When heavily vanadium-doped germanium (Fd-3m, 3.12% of sites substituted, 1.4×10²¹ cm⁻³) (periodic array of neutral dopants, at the undoped r2SCAN lattice, no spin-orbit coupling, conduction band edge taken at L) is calculated with DFT-r2SCAN (remark: not checked against measurements), the band center of the minority-spin V d impurity band in the conduction band relative to E_VBM is 2.28 eV, the lower edge of the minority-spin V d resonance in the conduction band relative to the valence band maximum is 1.16 eV, the top of the spin-minority V d states lying in the conduction band relative to the valence band maximum is 3.56 eV, the minority-spin V d-level occupancy in the CB is 0.0 % and the V-projected weight of the minority-spin V d level within the conduction band is 36 %.